{"formula": "niobium diffusion along the coincidence-site-lattice interface between rhodium (111) and titanium-terminated TiN(111)", "case": "periodic interface cell with 16:13 surface cells, 13.9° between the lattices, TiN strain -0.4% × -0.4%", "xc": "PBEsol", "remark": "the same calculation in r2SCAN missed its lab check; an idealized interface", "relative energy of substitutional Nb, referenced to the most stable Nb state there [eV]": 0.00}